r2SCAN gives V₄AuZnC₂ (#187) a colour CIELAB (L*) of 81, a colour CIELAB (a*) of 0.00, a colour CIELAB (b*) of 4 and a colour CIELAB (C*) of 4. r2SCAN gives Y₅IrAg₄ (#123) a colour CIELAB (L*) of 70, a colour CIELAB (a*) of 7, a colour CIELAB (b*) of 7 and a colour CIELAB (C*) of 10. r²SCAN+rVV10 gives BaAg₂Bi₂ (#139) a colour CIELAB (L*) of 74, a colour CIELAB (a*) of -1, a colour CIELAB (b*) of -1 and a colour CIELAB (C*) of 2. r2SCAN gives Ca3Pt8Ga (R3m) a colour CIELAB (L*) of 80, a colour CIELAB (a*) of -1, a colour CIELAB (b*) of 2 and a colour CIELAB (C*) of 2. r2SCAN predicts that Y₂Sc₂Si₂N (#139) has a colour CIELAB (L*) of 74, a colour CIELAB (a*) of -2, a colour CIELAB (b*) of 9 and a colour CIELAB (C*) of 9. r2SCAN gives Pt8B2P (C2/m) a colour CIELAB (L*) of 79, a colour CIELAB (a*) of -1, a colour CIELAB (b*) of 0.00 and a colour CIELAB (C*) of 1. r2SCAN predicts that Ba3Pt2Zn9 (Immm) has a colour CIELAB (L*) of 77, a colour CIELAB (a*) of 4, a colour CIELAB (b*) of 4 and a colour CIELAB (C*) of 6. r2SCAN predicts that Ba₂AgIn₃Ge₄ (#115) has a colour CIELAB (L*) of 78, a colour CIELAB (a*) of 0.00, a colour CIELAB (b*) of 0.00 and a colour CIELAB (C*) of 0.00.